## monoclinic NbVMoO<sub>8</sub> in Cm, #8
r²SCAN+rVV10 results
remark: doubtful: it includes the strain energy of another functional's geometry
excess enthalpy over a mechanical mixture of Cm V<sub>2</sub>MoO<sub>8</sub> and Cm Nb<sub>2</sub>MoO<sub>8</sub>: 6.798 meV atom⁻¹